Crystal  Symmetry  System  Method  Remark  Result  lab value
ternary skutterudite Rh₂Ge₃S₃  R-3, rhombohedral  -  r2SCAN  -  bulk modulus 122 GPa  -
orthorhombic BiCuTe₂  Pnma, orthorhombic  -  AMSET (on HSE06's bands)  -  electron drift mobility in the photodiode 63.7 cm² V⁻¹ s⁻¹; hole drift mobility in the photodiode 42.9 cm² V⁻¹ s⁻¹  -
tetragonal NbNi₅Cu₂  I4/mmm, tetragonal  -  G0W0@r2SCAN  -  hot-electron lifetime at 2 eV (G0W0) 7.4 fs; hot-electron inelastic mean free path at 2 eV calculated with G0W0 2.8 nm; hot-electron inelastic mean free path at 5 eV calculated with G0W0 1.4 nm; G0W0 hole lifetime at 2 eV 2.9 fs; hole λ_inel (2 eV, G₀W₀) 0.4 nm  -
cubic Rb₂KCrCl₆  Fm-3m, cubic  -  HSE06 with independent particles  -  Abbe number from the HSE06 band structure 30.5; ε_∞ (HSE06-IPA) 2.73; absorption coefficient α at λ = 193 nm from the HSE06 band structure 46.66 per μm  -
(01-18) rhombohedral HfTi₂N₂ surface  R-3m, rhombohedral  -  r2SCAN  -  E_surf 2.12 J m-2  -
orthorhombic Mg₆Ge₂Si  Immm, orthorhombic  -  HSE06  -  a-axis lattice thermal conductivity at room temperature (BTE, HSE06) 6.76 W/m-K; HSE06-BTE κ_l ∥ b at room temperature 6.42 W/m-K; component of the lattice thermal conductivity tensor along c at room temperature (DFT-HSE06, BTE) 5.67 W/m-K; phonon MFP at 50% of cumulative κ_L at room temperature from the HSE06 Boltzmann transport equation 26.9 nm; Tr(κ_L)/3 of the isotope-pure crystal at room temperature from the phonon Boltzmann equation with HSE06 6.55 W/m-K; four-phonon scattering fraction for heat-carrying phonons at room temperature (BTE, HSE06) 5.3 %  -
tetragonal CaPtGa₃  I4mm, tetragonal  -  r2SCAN  -  calculated energy gap 0.00 eV  -
triclinic Ca₂V₂O₇  P-1, triclinic  -  G0W0@r2SCAN  -  smallest direct bandgap in single-shot GW (G₀W₀) with spin–orbit effects 5.80 eV; smallest vertical gap minus band gap by single-shot GW including spin-orbit effects 0.00 eV  -
Cu2Mg3(AsO4)4  P1  -  AMSET without the carriers' screening of phonons (r2SCAN's bands fitted to HSE06's, with spin-orbit coupling)  -  fraction of electron scattering due to polar phonons in the pure crystal at 900 K 80 %; ratio of the maximum n-type power factor along the best axis to the worst-axis power factor at the same carrier concentration (AMSET, 900 K) 29.4; AMSET power factor at 900 K and optimal electron doping along the most favourable axis 1.1 μW/(cm K²); n-type electrical conductivity from AMSET at a carrier density of 10¹⁹ cm⁻³ and T = 900 K 0.00 S/cm; electron drift mobility μ computed using AMSET at a carrier density of 10¹⁹ cm⁻³ and 900 K 0.0 cm² V⁻¹ s⁻¹  -
rhombohedral Y₉Sc₂Ga₃S₂₁  R3, rhombohedral  -  HSE06  -  calculated SOC-corrected band gap 2.97 eV; ρ_calc 3.93 g/cc; energy relative to the most stable decomposition products 21 meV atom⁻¹  -
SrZnMn(PO4)2  P-1  -  r2SCAN+U  -  G-modulus 39 GPa; Young's modulus E 102 GPa  -
EuGd2Te4  Pnma  temperature: 300  Boltzmann equation in r2SCAN  -  r2SCAN average phonon linewidth-to-frequency ratio at room temperature 2.3 %; relative coherence contribution to the lattice thermal conductivity at room temperature (r2SCAN) 19.77 %  -
orthorhombic Ba₂PrGaSe₅  Cmc2₁, orthorhombic  -  HSE06  without spin-orbit coupling  assured hole Fermi surface complexity factor (HSE06) 1.7; assured hole density-of-states effective mass (HSE06) 0.97 m_e; electron complexity factor (HSE06) 1.2; smallest principal electron effective mass (HSE06) 0.15 m_e; maximum eigenvalue of the electron effective mass tensor at the HSE06 level 0.78 m_e; smallest HSE06 direct gap between the first and second conduction bands near the band edge 0.44 eV  -
Ba3IrAu  P21/m  -  optB86b-vdW  -  V/N 34.7 Å^3/atom  -
(100) tetragonal Li₃Mg₄Ni surface  P4/mmm, tetragonal  treated as non-magnetic  r2SCAN  -  E_vac − E_F 3.04 eV  -
chalcopyrite ZnSnAs₂  -  -  r2SCAN+rVV10  -  ρ_calc 5.55 g/cc; energy relative to the most stable decomposition products -98 meV atom⁻¹; atomization energy per atom 3.07 eV atom⁻¹  density 5.53 g/cm³ (chalcopyrite, pycnometric)
tetragonal ordered Sn₀.₅Ge₀.₅O₂  I4₁md, tetragonal  -  r2SCAN with independent particles and HSE06's gap, at long wavelengths  -  long-wavelength birefringence in the independent-particle approximation 0.077; static refractive index in the independent-particle approximation 1.94  -
chalcopyrite CdGeP₂  I-42d, tetragonal  bands: hse06, direction: fastest, kelvin: 300, field: 100, length: 50, height: 0.08  ensemble Monte Carlo (on r2SCAN's valleys corrected by HSE06, with an input set by hand)  with an input chosen by hand  electron mobility parallel to the electric field (Monte Carlo) 1600 cm² V⁻¹ s⁻¹  -
Cr3B4  Immm  no spin  r2SCAN  -  heat of formation -0.36 eV atom⁻¹  Cr3B4 (orthorhombic, Immm): formation enthalpy -281.2 kJ/mol (298 K)
tetragonal Li₂PbHfF₈  I-4, tetragonal  -  PBE0  -  heat of formation -3.30 eV atom⁻¹  -
orthorhombic Dy₂BC  Cmcm, orthorhombic  -  r2SCAN  -  bulk modulus 120 GPa  -
cubic Nb₂CuAl₃  P4₃32, cubic  -  r2SCAN, from the optical spectrum  -  intraband plasma energy ħω_p 1.94 eV  -
tetragonal CuInGeSe₄  I-4, tetragonal  -  HSE06 with spin-orbit coupling  -  conduction-band density of states mass m_d* on the n-type side 0.23 m_e; calculated excess of the smallest direct bandgap over the fundamental bandgap 0.00 eV  -
AgGa2AsSe2  I-4m2  -  HSE06  -  heat of formation -0.52 eV atom⁻¹  -
L12 TiRh₃  -  -  r2SCAN  -  heat of formation -0.67 eV atom⁻¹  -
zinc-blende BeS  F-43m, cubic  -  a model fitted to full electron-phonon transport (PBEsol, on bands fitted to HSE06's)  -  optimal orientation-averaged n-type S²σ from a model fitted to full e-ph matrix elements 49 μW/(cm K²)  -
monoclinic Li₉SrAl₃  C2/m, monoclinic  -  r2SCAN  -  ρ_calc 1.44 g/cc; energy relative to the most stable decomposition products 19 meV atom⁻¹; atomization energy per atom 2.16 eV atom⁻¹; DOS at E_F 0.41 per eV per atom  -
Bi4Te3S3  R3m  temperature: 600, bands: hse06  Boltzmann transport at a constant relaxation time (r2SCAN's bands fitted to HSE06's, with spin-orbit coupling)  -  S (undoped, T = 600 K) -20 uV/K  -
rhombohedral HfNb₂C₂  R-3m, rhombohedral  spin-orbit: if heavy  the Boltzmann equation for a metal (on r2SCAN's electron-phonon coupling, with PBEsol's spin-orbit correction)  -  r2SCAN electron-phonon resistivity at room temperature, SOC-corrected where applicable 17.83 μΩ-cm; electron-phonon resistivity at room temperature along the direction of highest conductivity 16.88 μΩ-cm; ρ_max/ρ_min over crystal directions 1.19; electron λ_mfp (300 K, r2SCAN, any SOC correction applied) 13.3 nm; electron Drude lifetime τ_D at room temperature from r2SCAN, with spin–orbit correction if any 21.1 fs; 300 K resistivity of 8-nm-wide square nanowires from r2SCAN, corrected for spin-orbit interaction where applicable 41.1 μΩ-cm  -
rhombohedral Ca₂RhCu₃  R-3m, rhombohedral  -  r2SCAN  -  net magnetic moment μ 0.00 μ_B/atom  -
NiAs-type AlP  P63/mmc  (10-12) surface  r2SCAN  -  E_vac − E_F 4.77 eV  -
(01-12) rhombohedral Ag₃BO₃ surface  R-3c, rhombohedral  -  r2SCAN+rVV10  perhaps lowered by a distortion  E_surf 0.62 J m-2  -